Calculated properties

According to rev-vdW-DF2//r2SCAN+rVV10, the reaction [C2H3O2]* + Mo(NtBu)2(NMe2)2 → NMe2* + [C2H3O2]Mo(NtBu)2(NMe2) (Mo(NtBu)2(NMe2)2 = bis(tert-butylimido)bis(dimethylamido)molybdenum) at a full inhibitor layer of acetic acid (bound by AcOH + OH* → C2H3O2* + H2O; 3.4 per nm²), less one molecule per cell, on OH-terminated amorphous SiO2 (4.1 OH nm⁻²) (lateral cell area: 1.45 nm²) (remark: not checked against measurements; one patch of a glass that a learned potential made; the separated products may be too high; the slab has a lower form) has a reaction energy (from the separated reactants to the separated products) of -0.02 eV. At the r2SCAN+rVV10//rev-vdW-DF2 level, the reaction BH2OC(CH3)(CHC(CH3)(O))* → acac* + BH2* on Rh(111) (acac: acetylacetonate) (remark: not checked against measurements; the slab's lower magnetic state isn't used) shows a reaction energy (each species adsorbed separately) of 0.08 eV. According to r2SCAN+rVV10//rev-vdW-DF2, SiCl2N(CH3)2* → N(CH3)2* + SiCl2* on Si-terminated CoSi2(111) (remark: not checked against measurements) has a reaction energy (each species adsorbed separately) of 0.29 eV. At the RPBE//rev-vdW-DF2 level, the reaction MoH2Cp2* + H* → MoHCp2* + H2* on Mo(110) (remark: this method puts whole depositions too far uphill) shows a reaction energy (each species adsorbed separately) of -0.72 eV.